First-principles data

At the rev-vdW-DF2 level, cleavage of Si2Cl6* into SiCl2SiCl3* and Cl* on NiSi(111) with Ni/Si termination and 1.9 preadsorbed Cp per nm² (slab cell with a surface area of 1.54 nm²) (remark: this method missed its lab check on clean surfaces' barriers; the clean surface's cell may differ in width) shows a transition-state energy relative to that on the clean surface, both referenced to the gas phase of -0.06 eV. At the r²SCAN level, the V_Si–Ar complex in ruthenium monosilicide (RuSi) (Pm-3m, no. 221) (Ar with 8 Ru and 6 Si neighbors) shows a smallest ħω of the three localized Ar modes in a rigid host lattice of 35 meV, an Ar LVM energy (middle of 3 modes, fixed host) of 35 meV and a ħω_max of the three Ar modes (fixed host) of 35 meV. According to HSE06 on r2SCAN geometries, an O atom (bonded to 3 In and 1 Zn at 2.05 to 2.57 Å) in amorphous In-Zn oxide (In:Zn = 2:1) (defect-free, quenched sample 4) (remark: such values missed their lab check; a learned potential made the glass) has a ¹⁷O quadrupole coupling constant (C_Q) of -3.57 MHz. At the r²SCAN level, a Ge dangling bond (backed by three O) near the interface of GeO2 on Ge(110) (2.0 Å into the amorphous GeO2 from interface 2) (remark: one site in one model; the same calculation in HSE06 missed its lab check) shows an effective correlation energy U_eff at charge state 0 of 0.63 eV. According to r²SCAN, a Zn atom (bonded to 4 O; 3.31 Å from the defect) at interstitial H (charge +1; as a hydroxyl; nearest metals Zn at 2.5 Å, Ga at 2.5 Å, Zn at 2.5 Å, In at 2.7 Å and In at 2.7 Å) in amorphous InGaZnO_x (In/Ga/Zn molar ratio 2/1/2) (remark: not checked against measurements; a learned potential made the glass; includes a lasting rearrangement of the glass; without the cell's charged background, about 0.2 eV higher per unit of positive charge; with the core hole its sign may differ) has an initial-state Zn 1s core-level binding energy shift relative to the Zn average in the defect-free film of -0.18 eV and an initial-state Zn 1s core-level shift (CLS) from the same atom's binding energy in the pristine structure of 0.09 eV. According to r2SCAN on HSE06 geometries, a pair made of a Mn-for-Ga substitution and a Li interstitial defect (Mn(Ga)–Li(i)) in gallium nitride (GaN) (charge +1, spin 2, about C1 symmetry, nucleus: N with 1 Li at 1.93 Å, 3 Ga at 1.95 to 1.99 Å and 1 Mn at 2.13 Å, 2.13 Å from the atom with the most spin) (remark: in a test radical the isotropic part was over 25% off the all-electron value) has a ¹⁴N Fermi contact hyperfine constant of 6.60 MHz and an axial part b of the ¹⁴N hyperfine interaction (A∥ = a_iso + 2b) of 0.69 MHz. According to rev-vdW-DF2, CH2OH* → HCHO* + H* on the N-terminated ε-TaN(10-11) surface (remark: not checked against measurements) has a reaction energy at infinite separation of the adsorbed species of -1.82 eV. According to RPBE on r2SCAN geometries, Be on W's site in amorphous WN (mean over sites) (remark: not checked against measurements; a learned potential made the glass; some hops differ from the host atom's; only 1 site gave a value; sites were chosen for an easy hop of the host's atom) has a binding energy of the solute–V_W pair at neighbouring sites (positive = bound) of 0.89 eV. At the HSE level, Mg on C's site next to Si on C's site in C (Fd-3m) (charge +1, spin 1/2, about Cs symmetry, nucleus: C with 3 C at 1.47 to 1.62 Å and 1 Mg at 1.85 Å, with the most spin) (remark: probably depends on the cell's size) shows an A_iso(¹³C) of 50.0 MHz, a dipolar ¹³C hyperfine coupling constant T (A∥ = a_iso + 2T) of 31.5 MHz, a spin density integrated over the atom's Voronoi cell of 0.261 electrons, a s-orbital spin population in the atom's PAW sphere of 0.012 electrons and a spin-up minus spin-down p occupation in the atom's PAW sphere of 0.170 electrons. According to PBEsol on r2SCAN geometries, an extra Ru atom in amorphous La2O3 (charge +3, Fermi level at mid-gap, mean over cells' lowest sites) (remark: not checked against measurements; a learned potential made the glass; the glass settled further in some cells; this method may prefer other sites) has a formation energy in the Ru-rich limit (bulk Ru reference) of 1.56 eV. According to r2SCAN+rVV10, the reaction O-H* + SiMe4 → O-SiMe3* + CH4 (first ligand exchange) on α-cristobalite SiO2(101) with 4.9 single silanols per nm² (1.63 nm² cell) has a change in zero-point energy from the adsorbed initial state to the transition state of -0.01 eV, a ZPE correction to the TS energy (relative to separated reactants) of 0.00 eV, a ΔZPE of adsorption prior to reaction of 0.01 eV and a ΔZPE (separated reactants → separated products) of -0.02 eV. According to harmonic transition-state theory on optB88-vdW//rev-vdW-DF2, the elementary step HF* → F* + H* on the Si-terminated Mo3Si(110) surface bearing 17.7 pre-adsorbed F per nm² (slab cell with a surface area of 1.35 nm²) (remark: the same calculation in rev-vdW-DF2 missed its lab check on clean surfaces' barriers; the barrier may be too high, as the path starts above the reactants' lowest state; the surface itself rearranges; the layer rearranges into a higher form than its reference, and a lower one may exist) has a log10(reaction probability per collision from the gas) at 300 °C, site blocking by the layer ignored of -18.0. At the r²SCAN level, a pair made of a P-on-In antisite and a H interstitial defect (P(In)–H(i)) in indium phosphide (InP) (charge +1, C3v symmetry, local vibrational mode: the 8th highest of 9 found about its light atoms, in a phonon gap) (remark: further local modes may be missing) shows a fraction of the mode's kinetic energy localized on the defect's P atom of 0.51, a fraction of the mode's kinetic energy on one P atom 2.27 Å from the defect P (largest among 3 such atoms) of 0.08, a mode kinetic energy fraction on the 2nd largest contributor of the 3 P neighbors 2.27 Å from the defect's P of 0.07, a fraction of the mode's kinetic energy on one P atom 2.27 Å from the defect P (3rd largest among 3 such atoms) of 0.07, a squared amplitude of the normalised mass-weighted eigenvector on a nearby In atom (highest value among 3 such atoms) of 0.06 and a fraction of the mode's kinetic energy on a nearby In atom (2nd largest contribution among 3 such atoms) of 0.06. At the DD-PBE0 on HSE06 geometries level, a pair made of a F-for-O substitution and a Ti-for-Zr substitution (F(O)–Ti(Zr)) in monoclinic zirconia (charge -1, spin 1, on the O site with 3 Zr at a mean 2.09 Å, about C1 symmetry, nucleus: Ti with 6 O at 2.14 to 2.29 Å and 1 F at 2.20 Å, part of the defect and with the most spin) (remark: transition-metal guests' couplings missed their lab check; much of the isotropic part may be the PAW potential's error; the orbital term is left out, and may be large) shows an isotropic part of the ⁴⁷Ti hyperfine tensor of 38.8 MHz. At the DD-PBE0 level, hydrogen interstitial (H_i) in amorphous Ga-Zn oxide with Ga:Zn = 2:1 (168-atom cell, configuration 7, Fermi energy at the conduction band edge, ½H2 reference) (remark: a learned potential made the glass; not checked against measurements) shows an E_f at the most stable site (q = +1) of 0.15 eV. At the RPBE//rev-vdW-DF2 level, the reaction Zr(N(CH3)2)3(Cp)* → Zr(N(CH3)2)2(Cp)* + N(CH3)2* on Al-terminated D023-ZrAl3(110) (remark: the reactant is unbound in this method, so this means little) shows an activation energy from the adsorbed reactant of 0.51 eV.